Computed values

| crystal | space group | theory | mean atomic volume [A^3/atom] |
|---|---|---|---|
| F$_{2}$SSr$_{2}$ | P-3m1 | r²SCAN | 21 |